Computed values

We ran rev-vdW-DF2 on r2SCAN+rVV10 geometries on one He atom in amorphous silicon nitride with excess silicon and 13 at.% incorporated H (SiN:H, simulated as Si52N56H16) (at one cell's bottleneck, in a ring of 6 Si and 6 N atoms, centred 1.89 Å from the nearest atom of the undisturbed glass, closest contact He to N 2.14 Å) (remark: not checked against measurements; the glass is a bond-switching model) and found that its percolation barrier for permeation through the glass, measured from the free gas is 1.30 eV and its diffusion energy barrier ΔE_diff (top of the easiest pathway through the glass, with the lowest-energy site as zero) is 1.24 eV.
We ran r2SCAN on r2SCAN+rVV10 geometries on one triplet O2 molecule in amorphous Y2Si2O7 (remark: not checked against measurements; a learned potential made the glass; the search can miss sites where the gas takes an electron or reacts; in some cells a lower path may be missing, or what the saddle joins is unconfirmed, or the barrier is only a lower bound for its path, or the gas is partly an ion, which semilocal DFT favours, or some of the gas's spin passes to the glass, or one of the path's saddles is unconfirmed, so the barrier may be too low, or the top is approximate, as no saddle converged) and found that its median Ea for permeation (highest transition state on the easiest route through the glass vs. the free gas, n = 5 cells) is 3.01 eV and its median migration energy Em of 5 model cells (deepest site to the peak of the lowest-barrier path across the glass) is 2.49 eV.
When one Ar atom in SnO2 (amorphous) is calculated with r2SCAN+rVV10 (remark: not checked against measurements; a learned potential made the glass; in some cells a lower path may be missing, or what the saddle joins is unconfirmed, or the top is approximate, as no saddle converged), the median Ea for permeation (highest transition state on the easiest route through the glass vs. the free gas, n = 5 cells) is 4.96 eV, the permeation barrier including zero-point energy, from the gas phase to the top of the easiest path through the glass (median over 5 cells) is 4.99 eV, the median migration energy Em of 5 model cells (deepest site to the peak of the lowest-barrier path across the glass) is 3.22 eV and the ZPVE-corrected diffusion energy barrier (top of the easiest percolation path through the glass, lowest-energy site taken as zero, median over 5 cells) is 3.21 eV.
We ran rev-vdW-DF2 on r2SCAN+rVV10 geometries on one CO molecule in GeS2 (amorphous) (at one cell's bottleneck, centred 2.52 Å from the nearest atom of the undisturbed glass, closest contact C to S 2.91 Å) (remark: not checked against measurements; a learned potential made the glass; one of the path's saddles is unconfirmed, so the barrier may be too low) and found that its percolation barrier for permeation through the glass, measured from the free gas is 0.40 eV and its diffusion energy barrier ΔE_diff (top of the easiest pathway through the glass, with the lowest-energy site as zero) is 0.68 eV.
When one H2O molecule in GeSe2 (amorphous) (at one cell's bottleneck, centred 1.84 Å from the nearest atom of the undisturbed glass, closest contact H to Se 2.30 Å) is calculated with rev-vdW-DF2 on r2SCAN+rVV10 geometries (remark: not checked against measurements; a learned potential made the glass; a lower path may be missing), the percolation barrier for permeation through the glass, measured from the free gas is 0.03 eV and the diffusion energy barrier ΔE_diff (top of the easiest pathway through the glass, with the lowest-energy site as zero) is 0.53 eV.
We ran r2SCAN+rVV10 on one Ar atom in ZrSiO4 (amorphous) (at one cell's bottleneck, in a ring of 3 Zr, 4 Si and 7 O atoms, centred 1.46 Å from the nearest atom of the undisturbed glass, closest contact Ar to O 2.47 Å) (remark: not checked against measurements; a learned potential made the glass; bonds of the glass change) and found that its percolation barrier for permeation through the glass, measured from the free gas is 2.96 eV, its diffusion energy barrier ΔE_diff (top of the easiest pathway through the glass, with the lowest-energy site as zero) is 3.08 eV and its zero-point vibrational energy correction to the permeation barrier height is 0.03 eV.
When one CH4 molecule in As2Se3 (amorphous) (at one cell's bottleneck, centred 1.76 Å from the nearest atom of the undisturbed glass, closest contact H to As 2.49 Å) is calculated with r2SCAN on r2SCAN+rVV10 geometries (remark: not checked against measurements; a learned potential made the glass; one of the path's saddles is unconfirmed, so the barrier may be too low; a lower path may be missing), the percolation barrier for permeation through the glass, measured from the free gas is 1.39 eV and the diffusion energy barrier ΔE_diff (top of the easiest pathway through the glass, with the lowest-energy site as zero) is 1.16 eV.
When one H2 molecule in HfAl2O5 (amorphous) (at one cell's bottleneck, centred 1.61 Å from the nearest atom of the undisturbed glass, closest contact H to O 1.74 Å) is calculated with rev-vdW-DF2 on r2SCAN+rVV10 geometries (remark: not checked against measurements; a learned potential made the glass; bonds of the glass change; for the intact gas, which may also react with the glass; one of the path's saddles is unconfirmed, so the barrier may be too low), the percolation barrier for permeation through the glass, measured from the free gas is 2.26 eV and the diffusion energy barrier ΔE_diff (top of the easiest pathway through the glass, with the lowest-energy site as zero) is 1.97 eV.